unsupported 6-cation-layer ZrO2 (001) slab cleaved from the antipolar Pbca phase, indexed on a 10.1 × 5.3 × 5.1 Å cell, bare, doped with 2 Al for Zr and 1 O vacancy per 53 Å² cell, dopants in the outermost cation layer; r²SCAN on r²SCAN+rVV10 geometries (remark: not checked against measurements); energy of solution with corundum consumed and monoclinic ZrO2 released 0.241 eV per Al; change in the vacuum level difference across the slab relative to the undoped slab (surface closer to the dopants minus surface farther away) -0.02 eV
reaction Ir(CH2CHCHCH2)(Cp)* + O* → Ir(CH2CHCHCH2)* + cyclo[CH(O)CHCHCHCH]* on Ir(100); RPBE//rev-vdW-DF2 (remark: this method puts whole depositions too far uphill); ΔE_rxn (species adsorbed separately) -2.83 eV
monoclinic hafnium dioxide, complex formed by Hf-site Sr and Hf-site Al, charge -3; r²SCAN; Bader atomic charge at a single O site (distance to defect centre: 4.0 Å) -1.35 e; Bader atomic charge at a single O site (distance to defect centre: 4.3 Å) -1.35 e
amorphous In-Zn-O with In:Zn = 1:2, O atom (bonded to 2 In and 2 Zn; 2.90 Å from the defect) at an O vacancy holding one H (charge -1; as H on metal; the missing O was bonded to 4 Zn; nearest metals Zn at 1.6 Å, Zn at 1.6 Å, Zn at 1.8 Å, Zn at 2.1 Å and Zn at 3.3 Å); LAK on r²SCAN geometries (remark: such values missed their lab check; a learned potential made the glass; it may ionize in a larger cell; metals trap two of the electrons, and in HSE06 such forms are almost never as stable as charge +1); oxygen-17 quadrupolar coupling C_Q -1.54 MHz
substitutional Si_(1−x)Be_x (Fd-3m, x = 3.12%, [Be] = 1.5×10²¹ cm⁻³), periodic array of neutral dopants, at the undoped r2SCAN lattice, no spin-orbit coupling; HSE06 on r²SCAN geometries (remark: not checked against measurements); v_doped/v_undoped (band velocity at the Fermi surface, supercell folding corrected) 1.01; spectral weight of the band crossing E_F after unfolding 75 %; projection of the band onto Be atoms at the Fermi surface 4.9 %; host band weight on the substitution site before doping (at the Fermi surface) 3.1 %
amorphous indium gallium zinc oxide with an atomic ratio of In:Ga:Zn = 1:1:2, O atom (bonded to 1 Ga and 3 Zn at 1.88 to 2.08 Å), defect-free, quenched sample 7; LAK on r²SCAN geometries (remark: such values missed their lab check; a learned potential made the glass); oxygen-17 quadrupolar coupling C_Q -2.79 MHz
amorphous Ga2O3, Ga atom (bonded to 4 O; 2.42 Å from the defect) at interstitial H (charge -1; as a hydroxyl; nearest metals Ga at 2.4 Å, Ga at 2.4 Å, Ga at 2.5 Å, Ga at 3.0 Å and Ga at 3.2 Å); LAK on r²SCAN geometries (remark: such values missed their lab check; a learned potential made the glass; metals trap two of the electrons); nuclear quadrupole coupling constant C_Q of ⁷¹Ga 19.0 MHz
divanadium nitride (V2N) (No. 162), vacancy-mediated Ga diffusion, on V's site, paired with a vacancy of V; RPBE on r²SCAN geometries (remark: the same calculation in r2SCAN missed its lab check); diffusion activation energy at constant vacancy concentration 2.29 eV
aqueous cleavage of the Si-O bond of Si(OH)3-OB(OH)3⁻ (a cluster model of borosilicate glass) by F⁻ with NH4⁺, 3 further explicit waters, etchant at 1 mol/L, its parts already together, associative path; ωB97M-V/SMD//B3LYP-D4 (remark: this method missed its lab check; the change with temperature is unreliable); effective activation Gibbs energy at 80 °C (maximum rise above the lowest preceding minimum, reactants included) 56.6 kJ/mol; log10(k_Eyring/s⁻¹) per bond at 80 °C with 1 mol/L pre-associated etchant 4.5
amorphous indium gallium zinc oxide with an atomic ratio of In:Ga:Zn = 1:4:1, O atom (neighbours Ga at 1.81 Å (which has 4 O), Ga at 1.92 Å (5 O), Ga at 1.97 Å (5 O)), defect-free, quenched sample 8, 1 eV broadening, energy scale calibrated to ZnO's measured peak; LAK with a full core hole on r²SCAN geometries (remark: such values missed their lab check; a learned potential made the glass); O K-edge onset energy (σ = 0.25 Mb) 532.23 eV; absorption-weighted mean photon energy ⟨E⟩ at the O K edge from 528 to 548 eV 538.87 eV; position of the 1st of 2 absorption peaks at the O K edge 534.6 eV; O K-edge NEXAFS peak energy (2nd peak out of 2) 539.3 eV
Si dangling bond back-bonded to three O atoms near the SiO2/Si(110) interface, 4.3 Å into the amorphous SiO2 from interface 2, total charge 0, reaction: Si-H + HF → Si-F + H2; r²SCAN (remark: one path at one site in one model; the reactants have a lower arrangement; not checked against measurements); E_IS − [E(neutral passivated site) + E(HF, gas)] 0.00 eV
non-polar orthorhombic (Pbcn) HfO2 with Ca on 3.12% of the cation sites and Mo on 3.12% of the cation sites, stress-free, one quasi-random Hf30CaMoO64 cell; r²SCAN+rVV10; volume per cation site 36.50 Å^3